diamond cubic Si (Fd-3m), Au on Si's site next to interstitial O, charge 0, spin 1/2, about Cs symmetry, nucleus: Si with 3 Si at 2.33 to 2.36 Å and 1 Au at 2.42 Å, with the most spin, mean of 2 alike by PBEsol on HSE06 geometries → Voronoi spin population of the atom 0.143 electrons
gas-phase oxidative addition Ru(PhEt) + SiH2Cl2 → Ru(SiH2Cl)(PhEt)Cl, PhEt: ethylbenzene by r²SCAN-D4//ωB97X-D3(BJ) (ωB97X-V for some structures) (remark: the same calculation in ωB97M-V missed its lab check on transition metals' reaction enthalpies) → Δ<sub>r</sub>H(298 K) -230.0 kJ/mol
H at an interstitial site in amorphous In-Ga oxide (In:Ga = 1:5 at. ratio), 180-atom supercell, sample 4 by DD-PBE0 + transition-state theory with r²SCAN prefactors (remark: a learned potential made the glass; the activation energy is too high, to judge by measurements) → common logarithm of the defect's effective diffusion coefficient in cm² s⁻¹, 100 °C, E<sub>F</sub> = E<sub>C</sub>, trapping at charge -1 included -27.3, common logarithm of the defect's effective diffusion coefficient in cm² s⁻¹, 200 °C, E<sub>F</sub> = E<sub>C</sub>, trapping at charge -1 included -21.7, common logarithm of the defect's effective diffusion coefficient in cm² s⁻¹, 300 °C, E<sub>F</sub> = E<sub>C</sub>, trapping at charge -1 included -18.1, common logarithm of the defect's effective diffusion coefficient in cm² s⁻¹, 400 °C, E<sub>F</sub> = E<sub>C</sub>, trapping at charge -1 included -15.6
NiPdGe (P4/nmm), r2SCAN structure by r²SCAN + Boltzmann transport with a constant mean free path (remark: this method missed its lab check; the mean Hall coefficient's sign depends on the scattering that is assumed) → ordinary low-field Hall coefficient R<sub>H</sub> for B ∥ a at 295 K (negative for electrons) -7.47 ×10⁻¹⁰ m³/C, normal Hall coefficient at 295 K in a weak magnetic field parallel to c (negative for n-type conduction) -2.94 ×10⁻¹⁰ m³/C, ordinary Hall coefficient R<sub>0</sub> in the weak-field limit at 295 K, averaged over directions (negative for electron-like carriers) -5.96 ×10⁻¹⁰ m³/C
cluster of 6 Ti atoms on Cu(111), unreacted with the surface by RPBE (remark: the same calculation in r2SCAN+rVV10 missed its lab check; a larger cell may hold a lower, longer shape; the program warned about an electronic state; its magnetic state differs between methods) → energy of the heaped or upright form less the flat-lying form -0.01 eV
Si<sub>4</sub>O<sub>5</sub>N<sub>2</sub> glass, reaction Si-O + NH3 → Si-NH2 + H-O of one molecule with one Si-O bond, for one representative 1.61 Å Si–O bond, attacked Si coordinated by 3 O and 1 N, leaving O by 2 Si, Si–O–Si angle 149° by r²SCAN on r²SCAN+rVV10 geometries (remark: not checked against measurements; a learned potential made the glass) → pre-reactive complex energy relative to the separated reactants (free molecule and empty glass) 0.54 eV
aqueous ionization of [MoO<sub>2</sub>(OH)(H<sub>2</sub>O)<sub>3</sub>]⁺ to [MoO<sub>2</sub>(OH)<sub>2</sub>(H<sub>2</sub>O)] and H⁺ accompanied by H<sub>2</sub>O loss by PBE0-D3(BJ)/SMD//B3LYP-D4 with no outer waters and a literature proton hydration energy (remark: the same calculation in ωB97M-V/SMD missed its lab check; the method's mean absolute error on like measurements is 4.1 log units) → −log₁₀ K<sub>a</sub> (T = 25 °C) -5.7
Al surface vacancy on Al-terminated D0_22-Al<sub>3</sub>Hf(001), lowest-energy surface reconstruction found within the (1×1) cell by RPBE (remark: the same calculation in r2SCAN missed its lab check on pure metals' adatoms) → migration energy 0.41 eV, sum of formation and migration energies for diffusion, stoichiometric composition at 300 °C 0.65 eV
*SiHBr<sub>2</sub> → *SiBr<sub>2</sub> + *H on t-WSi<sub>2</sub>(112) (tetragonal phase, Si-terminated) by harmonic transition-state theory on rev-vdW-DF2 (remark: this method missed its lab check on barriers) → log10 k<sub>f</sub>(200 °C) in s⁻¹ 7.5, log10 k<sub>f</sub>(300 °C) in s⁻¹ 8.3, log10 k<sub>f</sub>(400 °C) in s⁻¹ 8.9, log10 of the reverse rate constant in s⁻¹ at 300 °C, per site at unit coverages 5.1
the gas-phase reaction Be(OEt)2 → Be(OH)(OEt) + C2H4 by transition-state theory on ωB97M-V//PBE0-D3(BJ) (remark: not checked against measurements) → log10 k∞ (s⁻¹) at 200 °C -16.3, log10 k∞ (s⁻¹) at 300 °C -11.1, log10 k∞ (s⁻¹) at 400 °C -7.3
amorphous TiO2, one Ne atom by transition-state theory on rev-vdW-DF2 on r²SCAN+rVV10 geometries (remark: not checked against measurements; a learned potential made the glass; uncertain by an order of magnitude or more; a real film may be far more permeable; in some cells the barrier is only a lower bound for its path, or the top is approximate, as no saddle converged) → dilute-gas permeability at 25 °C (log10 of the value in mol/(m s Pa), median of 5 cells) -50.2, dilute-gas permeability at 200 °C (log10 of the value in mol/(m s Pa), median of 5 cells) -36.7, dilute-gas permeability at 400 °C (log10 of the value in mol/(m s Pa), median of 5 cells) -29.9
OCHCHCO(ads) → OCCHCO(ads) + H(ads) on the Co(0001) surface by optB88-vdW//rev-vdW-DF2 (remark: the same calculation in rev-vdW-DF2 missed its lab check) → activation energy from the adsorbed reactant 0.36 eV, apparent activation barrier, referenced to the gas-phase reactant -1.66 eV
dissociative attachment process e + MoOClBr → O⁻ + MoClBr in the gas phase by CCSD(T)//ωB97X-D3(BJ) (remark: not checked against measurements; some of this molecule's thresholds have a large triples correction) → 0 K thermochemical threshold energy 5.39 eV
the reaction Ru(acac)2(CO)2* → Ru(CH3C(O)CHC(CH2)O)(acac)(CO)2* + H* on Ru(0001) precovered with 1.9 acac per nm², 1.59 nm² cell, acac: acetylacetonate by harmonic transition-state theory on optB88-vdW//rev-vdW-DF2 (remark: the same calculation in rev-vdW-DF2 missed its lab check on clean surfaces' barriers; any barrier to entering the layer is left out; may be too fast, as any rise to the separated fragments isn't counted) → log10 of the reactive uptake coefficient at 300 °C, excluding site blocking by the layer 0.0
4H-SiC(0001), with one H on each top Si atom, after adsorbing 24.4 O per nm², reaction O(g) → O(surface), 0.98 nm² cell by r²SCAN+rVV10 (remark: this method missed its lab check on metals; a rebuilt layer, which a real surface needn't reach; on the hexagonally stacked one of this polytype's two terraces) → average ΔE of reaction over the coverage range from zero to the present coverage -6.59 eV
CdTe (F-43m), antiphase boundary on (110), after sliding sideways from the ideal structure, under 2% compressive biaxial strain in the plane, repeated every 31 Å by TASK on r²SCAN geometries (remark: not checked against measurements) → computed band gap reduction 0.922 eV, VBM shift relative to the perfect crystal 0.416 eV, ΔE<sub>c</sub> relative to the perfect crystal (positive = higher in energy) -0.506 eV
superlattice intrinsic stacking fault on (1 1 1) with displacement vector 1/3[-1 -1 2] in L12 Al3Li by r2SCAN → maximum interstitial hole radius, hole centre to nearest atom centre 2.00 angstrom
the aqueous cleavage of the Si-Ge bond of SiHF2-GeH3 (a cluster model of SiGe) by HF2⁻, 3 further explicit waters, etchant at 1 mol/L, associative path by ωB97M-V/SMD//B3LYP-D4 (remark: this method missed its lab check; ωB97M-V's barriers for Ge and SiGe are far above those from measured etch rates) → overall free-energy barrier ΔG‡ (25 °C, largest climb from the reactants or any earlier minimum) 35.4 kJ/mol, base-10 logarithm of the per-bond Eyring rate in s⁻¹ at 25 °C and an etchant concentration of 1 mol L⁻¹ 6.6, common logarithm of the per-bond second-order rate constant k<sub>2</sub> in L mol⁻¹ s⁻¹ (Eyring theory, 25 °C, infinite dilution) 7.8
reaction Co(acac)3* + H* → Co(acac)2* + Hacac* on Al/Co-terminated CoAl(110), Hacac: acetylacetone (enol), acac: acetylacetonate by RPBE//rev-vdW-DF2 (remark: this method puts whole depositions too far uphill) → Δ<sub>r</sub>E for separately adsorbed species 0.15 eV
gas-phase reaction GaMe2(OiPr) + NH3 → GaMe(NH2)(OiPr) + CH4 by ωB97M-V//PBE0-D3(BJ) (remark: not checked against measurements; the barrier from the reactants' complex may be much higher) → one-step enthalpic barrier at 298 K, measured from the isolated reactants 89.7 kJ/mol, apparent Gibbs free energy barrier of the single step at 298 K and 1 bar, relative to infinitely separated reactants 137 kJ/mol, apparent Gibbs free energy barrier of the single step at 500 K and 1 bar, relative to infinitely separated reactants 169 kJ/mol, apparent Gibbs free energy barrier of the single step at 700 K and 1 bar, relative to infinitely separated reactants 200 kJ/mol
GaAs:Si (F-43m, N_Si = 3.4×10²⁰ cm⁻³, 1.56% of As sites), periodic neutral impurities, r2SCAN lattice of the undoped host by r2SCAN → mean normal strain (ε<sub>xx</sub> + ε<sub>yy</sub> + ε<sub>zz</sub>)/3 on freeing the cell -0.017 %, lattice strain Δa/a<sub>0</sub> normalised by the number of dopant atoms per unit volume -0.51 Å^3
the reaction Ru(dmbd)(CO)3* → Ru(CO)3* + dmbd* on Al-terminated RuAl(100), dmbd: 2,3-dimethylbutadiene by harmonic transition-state theory on r²SCAN+rVV10//rev-vdW-DF2 (remark: the same calculation in rev-vdW-DF2 missed its lab check on barriers; DFT didn't follow the whole path) → log10 k<sub>f</sub>(200 °C) in s⁻¹ 9.1, log10 k<sub>f</sub>(300 °C) in s⁻¹ 9.8, log10 k<sub>f</sub>(400 °C) in s⁻¹ 10.3, log10 of the reverse rate constant in s⁻¹ at 300 °C, per site at unit coverages -15.4, log10 of the reaction probability per gas-surface collision at 300 °C -0.1
adsorption system of B<sub>2</sub>H<sub>6</sub> on hydroxylated Al<sub>2</sub>O<sub>3</sub>(0001) (α phase), 15.3 bridging OH nm^-2, molecularly adsorbed at 0.73 per nm² by rev-vdW-DF2//r²SCAN+rVV10 (remark: not checked against measurements) → energy of adsorption, negative when adsorption is favorable -0.38 eV
boron-doped Hf<sub>0.5</sub>Zr<sub>0.5</sub>O<sub>2</sub> in the polar Pca2_1 phase, B on 6.25% of cation sites with compensating V_O on 1.56% of O sites, no applied stress, one quasirandom Hf<sub>15</sub>Zr<sub>15</sub>B<sub>2</sub>O<sub>63</sub> supercell, single-domain homogeneous reversal by way of the T phase (P4_2/nmc) by PBEsol (remark: not checked against measurements; the tetragonal structure is distorted) → ferroelectric switching barrier 87.8 meV per formula unit, energy difference between the reversed and initial states at fixed dopant positions 12.6 meV per formula unit, half of the polarisation reversal 2P_s along the c-axis 46.3 μC/cm²